First-principles data

r²SCAN+rVV10 run on dimerized Si(100) (2×1) fully covered by OH/H pairs, one per dimer, with the OH groups in line along one side of the row, O atom (in C3HCoNO4; bonded to C; accepting an H bond from O; one of 3 alike) of reacted Co(CO)3(NO) (turned into C3HCoNO4 (with H from the slab, on Si)), adsorbate coverage of 0.85 per nm² (remark: the surface is metastable, as it has a lower form; other products may be lower) finished: O-C bond distance = 1.15 Å, accepted H-bond length (H···acceptor, O donor) = 2.04 Å, height relative to the topmost heavy atom of the surface before adsorption = 1.3 Å
optB88-vdW on rev-vdW-DF2 geometries run on clean Pd(111), ordered monolayer of the phosphonic acid C8H19O3P (R-PO(OH)2 → RPO3H* + ½ H2, R = octyl) (remark: this kind of calculation missed its lab check; r2SCAN+rVV10's magnetism here may be an artefact; at one density or more, without spin, though the layer may be magnetic) finished: most stable coverage by energy per molecule (among 3.81, 4.36 and 5.09) = 3.81 molecules/nm²
rev-vdW-DF2 run on rhenium adatom on a free-standing trigonal-prismatic (2H) WS2 monolayer (remark: the same atoms are lower as another defect; not checked against measurements) finished: neutral formation energy referenced to hcp Re = 6.74 eV
HSE06 run on 4H-carborundum, beryllium–phosphorus complex (Be_Si–P_Si), 4H polytype, charge 0, spin 1/2, on the hexagonal site of Si and the quasi-cubic site of Si, about C1 symmetry, nucleus: Si with 4 C at 1.86 to 1.90 Å, 1.86 Å from the atom with the most spin, the 3rd highest in isotropic coupling's size of 3 such finished: ∫(ρ↑ − ρ↓) dV over the atom's Voronoi cell = 0.003 electrons, s-orbital spin population in the atom's PAW sphere = -0.003 electrons, integrated p spin density inside the atomic PAW sphere = -0.007 electrons, d-projected spin magnetization within the atom's PAW sphere = 0.008 electrons
optB88-vdW//rev-vdW-DF2 run on the reaction MoO2Br2* → MoO2Br* + Br* on Si-terminated Mo3Si(110) precovered with 8.9 Si per nm², 1.35 nm² cell (remark: the same calculation in rev-vdW-DF2 missed its lab check on clean surfaces' barriers) finished: transition-state energy relative to the adsorbed reactant = 0.27 eV, Ea,app (from the gas-phase reactant) = -2.46 eV, coverage-induced shift of the transition-state energy from its clean-surface value, both relative to the gas phase = 0.40 eV
harmonic transition-state theory on RPBE//rev-vdW-DF2 run on elementary step Ru(CH2CHCHCH2)(CO)3* → Ru(CH2CHCHCH)(CO)3* + H* on H-covered Ru(0001) with 10.1 preadsorbed H atoms per nm², surface cell area 1.59 nm² (remark: the search may have missed a lower arrangement of the layer; may be too fast, as any rise to the separated fragments isn't counted) finished: log10 of the reactive sticking coefficient at 300 °C, neglecting site blocking by the layer = -4.0
DLPNO-CCSD(T)/CBS//B3LYP-D4 plus ωB97M-V/SMD solvation run on aqueous reaction SiF3(CH=CH2) + HF → CH2(=CH2) + SiF4, 1 molar in pure water, molecules treated as undissociated, explicit solvent omitted (remark: checked against only a few measurements; the continuum hydrates HF too weakly) finished: Gibbs free energy of reaction at 25 °C = -108.6 kJ/mol
r²SCAN on r²SCAN+rVV10 geometries run on (010) 180° DW in polar Pca21-phase Hf0.750Ce0.250O2, tetragonal pattern flipped at the wall, polar layers unshifted, local structure as in the Pbca phase, one random solid-solution snapshot, N = 168 sites (remark: not checked against measurements) finished: domain wall formation energy per unit area = -6 mJ/m²
r²SCAN+rVV10 run on clean Rh(111), reaction SiMe3(NMe2) → SiMe3* + NMe2* (dissociative adsorption), 0.99 nm² surface cell (remark: not checked against measurements; r2SCAN+rVV10's magnetism here may be an artefact) finished: reaction energy at the most stable site found, from separated reactants to product = -1.93 eV
r²SCAN ΔSCF on r²SCAN+rVV10 geometries run on clean AlN(10-10), Si atom (bonded to 2 H and 2 I, and to N of the surface) of intact adsorbed SiH2I2, adsorbate coverage of 1.08 per nm² (remark: its lab check passed, but had no case like this; at best metastable, as a reacted form is lower) finished: Si 2p3/2 binding energy (referenced to the vacuum level of the adsorbate-free surface, calibrated to one measured line) = 106.83 eV
LC-ωPBE-D3(BJ)/SMD//B3LYP-D4 run on reaction of H3O⁺(aq) with the low-k SiOCH model cluster Si(CH3)(OH)2-OH that hydrolyzes the Si–O bond, explicit solvation by 3 further H2O, 1 mol dm⁻³ etchant, by an associative mechanism (remark: this method missed its lab check; probably too high, as the hydronium must stay beside the bond) finished: Δ‡G at 25 °C (greatest increase from the reactants or any preceding local minimum) = 82.4 kJ/mol, log10 of the pseudo-first-order Eyring rate constant per bond in s⁻¹ at 25 °C and 1 mol/L etchant = -1.6
r²SCAN run on In-Zn-O in the amorphous phase (In:Zn at. ratio 2:1), O atom (bonded to 4 In; 3.05 Å from the defect) at interstitial H (charge +1; as a hydroxyl; nearest metals Zn at 2.4 Å, In at 2.6 Å, In at 2.8 Å, In at 2.9 Å and In at 3.0 Å) (remark: not checked against measurements; a learned potential made the glass; the structure isn't a minimum in HSE06; without the cell's charged background, about 0.2 eV higher per unit of positive charge; with the core hole its sign may differ) finished: O 1s XPS binding energy shift (initial-state approximation) referenced to the mean of all O sites in the defect-free film = -0.35 eV, initial-state oxygen 1s core-electron binding energy minus that of the same atom without the defect = -0.11 eV
PBEsol ΔSCF on r²SCAN+rVV10 geometries run on α-cristobalite SiO2(101) surface with 4.9 single silanol groups per nm², N atom (in C2CoNO3; bonded to O and Co) of the adsorbed product of the step Co(CO)3(NO) → Co(CO)2(NO)* + CO, adsorbate coverage of 0.61 per nm² (remark: its lab check passed, but had no case like this; the product may have lower forms) finished: N 1s binding energy (referenced to the vacuum level of the adsorbate-free surface, calibrated to one measured line) = 407.22 eV
HSE06 run on tetragonal strontium titanium oxide, sodium–sodium complex (Na_Sr–Na_Sr), charge -1, spin 1/2, about C1 symmetry, nucleus: Ti with 6 O at 1.84 to 2.09 Å, 2.07 Å from the atom with the most spin, mean of 2 alike (remark: this charge is never the stable one; some of the distortion may be the host's own) finished: integrated p spin density inside the atomic PAW sphere = -0.003 electrons, d-projected spin magnetization within the atom's PAW sphere = -0.025 electrons
r²SCAN+rVV10 run on 4-layer GaS with AbbA CaaC AbbA BccB stacking, stacking sequence read from the bottom up, capital letters denote anions (remark: not checked against measurements) finished: fraction of the CBM state localized on layer 1 from the bottom = 8 %, fraction of the CBM state localized on layer 2 from the bottom = 39 %, fraction of the CBM state localized on layer 3 from the bottom = 37 %, fraction of the CBM state localized on layer 4 from the bottom = 15 %
optB88-vdW//rev-vdW-DF2 run on hydrogen transfer to the surface (Si2H6* → SiH3SiH2* + H*) on Si-terminated TaSi2(10-12) with an initial Si adatom density of 11.8 nm⁻², surface cell area 1.53 nm² (remark: the same calculation in rev-vdW-DF2 missed its lab check on clean surfaces' barriers; it binds differently on the clean surface; the clean surface's value is doubtful) finished: coverage-induced shift of the transition-state energy from its clean-surface value, both relative to the gas phase = 1.19 eV
ωB97M-V//ωB97X-D3(BJ) run on the gas-phase dissociative electron attachment e⁻ + Mg(NH2)(NHtBu) → Mg(NH2)⁻ + NHtBu (remark: not checked against measurements) finished: thermodynamic threshold energy at 0 K = 2.32 eV
HSE06 run on cubic InAl3As4 (space group P-43m), substitutional calcium on the indium site (Ca_In), ordered alloy finished: nearest-neighbour distance dNN of Ca (neighbour: As), charge 0 = 2.77 Å, off-center displacement of Ca (charge state 0) = 0.30 Å, nearest-neighbour distance dNN of Ca (neighbour: As), charge -1 = 2.74 Å, off-center displacement of Ca (charge state -1) = 0.02 Å
rev-vdW-DF2 run on 2×1-reconstructed (100) face of germanium with each row consisting of identically oriented OH–Ge–Ge–H dimers, band of the antisymmetric Si-C stretch of CH3 bonded to Si (mixed with the rock of CH3 bonded to Si; one mode per cell) at the reacting site after the step O-H* + SiMe3(NMe2) → O-SiMe3* + HNMe2, cell area 1.3 nm² (remark: the product may have lower forms) finished: harmonic vibrational frequency = 671 cm⁻¹
r²SCAN on HSE06 geometries run on beta-trisilicon tetranitride (space group P63/m), substitutional bismuth on the silicon site (Bi_Si), charge 0, spin 1/2, about Cs symmetry, nucleus: Si with 4 N at 1.71 to 1.73 Å, 4.22 Å from the atom with the most spin, mean of 2 alike (remark: this charge is never the stable one; the isotropic part lacks core polarization) finished: ²⁹Si isotropic hyperfine coupling constant = -6.89 MHz, anisotropic HF interaction constant b for ²⁹Si (defined by A∥ = a + 2b) = -0.48 MHz
harmonic transition-state theory on rev-vdW-DF2 run on step SiH3Cl* → SiH2Cl* + H* on Cl-precovered CsCl-type RuSi(110) (Ru/Si termination, 7.2 Cl nm⁻²), surface cell area 0.97 nm² (remark: this method missed its lab check on clean surfaces' barriers; the surface itself rearranges; the layer rearranges into a higher form than its reference, and a lower one may exist) finished: log₁₀(k_−1/s⁻¹), reverse step, per site with θ = 1 for each reacting adsorbate, T = 300 °C = 10.3, log10 of the reactive sticking coefficient at 300 °C, neglecting site blocking by the layer = -0.1
binary-encounter-Bethe (BEB) theory on Hartree-Fock orbitals with an ωB97M-V threshold run on gaseous SeMe(OSiMe3), name: methyl(trimethylsiloxo)selenium (remark: this method missed its lab check) finished: peak value of the total electron ionisation cross-section Q_ion = 19.8 Å²
RPBE//r²SCAN+rVV10 run on clean Ge(001)-2×1, reaction Bi (second layer) + Ge (top layer) → Bi (top layer) + Ge (second layer) (direct exchange between the top two layers; the two bonded atoms swap places directly, with no adatom or vacancy to help), 2.56 nm² cell (remark: not checked against measurements; its electronic state is in doubt; may be too high, as neighbouring dimers tilt alike at a saddle) finished: reaction barrier = 0.61 eV, barrier for the reverse reaction = 1.50 eV
RPBE run on O dangling bond on a single Si near the SiO2/Si(001) interface (model 3), 5.3 Å into the amorphous SiO2 from interface 1, total charge 0, reaction: O-H + H′2 → O-H′ + HH′ (remark: one path at one site in one model; the same calculation in HSE06 missed its lab check) finished: ΔEIS relative to a lone neutral passivated DB and H2 gas = 0.37 eV, ETS − [E(neutral passivated site) + E(H2, gas)] = 2.98 eV